compound & symmetry & case & theory & remark & result & experimental value \\
\hline
rhombohedral ZnRbK$_{3}$As$_{2}$ & R3m, #160 & - & SevenNet-0 (machine-learned potential) & - & formation energy -0.45 eV/atom & - \\
rhombohedral Zn$_{3}$Al & R$\bar{3}$m, #166 & - & HSE & doubtful: it relaxed to a cell whose proportions differ from the given one's by over 8% & lowest optical phonon at the zone centre (negative if imaginary) 80.06 cm⁻¹ & - \\
monoclinic TiTeH$_{2}$ & Cm, #8 & - & PBEsol+DMFT & - & largest lasting moment of a d shell in the paramagnet 0.093 μB; largest instantaneous moment of a d shell 1.597 μB; mass enhancement of the quasiparticles 1.141 & - \\
rhombohedral TlS$_{3}$Cl & R3m, #160 & - & TM & doubtful & mean electron effective mass 3.96 m_e & - \\
orthorhombic Pb$_{4}$MgSe$_{3}$S$_{2}$ & Immm, #71 & - & GGA-PBEsol & doubtful: the gap is so narrow that the bands may be inverted & mean electron effective mass 0.18 m_e & - \\
B3 beryllium sulfide & - & +2% (110) biaxial strain & WC & - & energy relative to the unstrained cell 7.169 meV/atom; mean in-plane stress, positive in tension 4.151 GPa & - \\
AgInSiTe4 & I-4 & - & PET-OMat-S (machine-learned potential) & - & formation energy -0.20 eV/atom & - \\
ScNiC2 & Amm2 & - & HSE & - & formation energy -0.40 eV/atom & - \\
tetragonal Pd$_{7}$V & I4/mmm, #139 & +2% [110] uniaxial strain & HSE & - & lowest optical phonon at the zone centre (negative if imaginary) 58.66 cm⁻¹ & - \\
tetragonal ZnAgNO$_{4}$ & I$\bar{4}$, #82 & - & MACE-MPA-0 (machine-learned potential) & doubtful: the cell is unstable against strain in DFT & shear modulus (Hill average) 17.18 GPa; Young's modulus (Hill average) 48.10 GPa; elastic constant C11 112.2 GPa; elastic constant C12 72.43 GPa; elastic constant C13 66.43 GPa; elastic constant C33 93.51 GPa & - \\
orthorhombic BeRbCl$_{3}$ & Cmc2$_{1}$, #36 & [001] axis strained by +2.4%, remaining dimensions unchanged & PBEsol+D3(BJ) & - & theoretical smallest direct gap 5.281 eV & - \\
MnAl4 & Im-3m & - & PET-OMat-S (machine-learned potential) & - & highest zone-centre vibration of the computed cell 412.5 cm⁻¹ & - \\
rhombohedral PbRb$_{2}$GeBr$_{6}$ & R$\bar{3}$, #148 & under 3 GPa & HSE & - & theoretical band gap 1.75 eV & - \\
tetragonal AuBaSi$_{2}$Ge & I4mm, #107 & - & GGA-PBEsol & - & elastic constant C33 127.2 GPa; elastic constant C44 56.61 GPa; Drude plasma energy (mean over directions) 4.925 eV; Drude plasma energy (in the basal plane) 5.809 eV; Drude plasma energy (along c) 2.297 eV; resistivity times mean free path, ρλ (mean over directions) 18.99 10⁻¹⁶ Ω m² & - \\
orthorhombic Co$_{5}$Nb & Cmmm, #65 & - & LDA & - & net magnetic moment 0.76 μB/atom & - \\
Sr2ZnPBi & P21/m & - & M06-SX & - & theoretical band gap 0.84 eV & - \\
4H-silicon carbide & - & initial space group P63mc & r²SCAN & - & shear modulus (Hill average) 203.7 GPa; Young's modulus (Hill average) 470.7 GPa; elastic constant C11 527.9 GPa; elastic constant C12 108.6 GPa; elastic constant C13 49.36 GPa & Young's modulus = 440 GPa (4-layer polytype, ceramic, mixed 4H/6H, powder with 0.22 wt% O, 3.19 g/cm3), C11 = 502 GPa (hexagonal (4H, 6H), single crystal, one value given for both 4H and 6H), C12 = 95 GPa (hexagonal (4H, 6H), single crystal, one value given for both 4H and 6H), C13 = 52 GPa (4H, 300 K); SiC (phase not stated): shear modulus = 192 GPa (ceramic, armour-grade tile, density 3.154 g/cm3, ultrasonic) \\
hexagonal GaFe$_{3}$Si$_{2}$ & P6/mmm, #191 & +1.6% (0001) biaxial strain & PET-OMat-S (machine-learned potential) & - & volume 13.8 Å³/atom & - \\
tetragonal AgMnSc$_{2}$C & P4/mmm, #123 & +1.5% [001] uniaxial strain & GGA-PBEsol & - & density of states within about 0.4 eV of the Fermi level 0.704 states/eV per atom; highest zone-centre vibration of the computed cell 706.8 cm⁻¹; largest spin moment on one atom 2.227 μB; energy relative to the unstrained cell 2.280 meV/atom; uniaxial stress, positive in tension 3.414 GPa & - \\
monoclinic PbAgBr$_{3}$ & Pm, #6 & -1.2% (001) biaxial strain & r²SCAN & - & lowest optical phonon at the zone centre (negative if imaginary) 18.33 cm⁻¹; mean electronic relative permittivity 4.107; long-wavelength refractive index (mean over directions) 2.027 & - \\
hexagonal Al$_{2}$GaN$_{3}$ & P6$_{3}$mc, #186 & - & GGA-PBEsol & without LO-TO splitting & highest zone-center phonon frequency 838 cm-1 & - \\
tetragonal SnSr$_{2}$BaO & P4/mmm, #123 & - & GGA-PBEsol & - & bulk modulus 46 GPa & - \\
montroydite (mercury(II) oxide) & - & shear strain of +2.25% between the [100] and [001] directions & PET-OMAD-S+D3(BJ) (machine-learned potential) & - & energy relative to the unstrained cell 0.292 meV/atom; shear stress 0.269 GPa & - \\
rhombohedral Li$_{2}$RbSbBr$_{6}$ & R$\bar{3}$, #148 & -1.6% (0001) biaxial strain & MS2 & - & energy relative to the unstrained cell 2.077 meV/atom; mean in-plane stress, positive in tension -0.596 GPa & - \\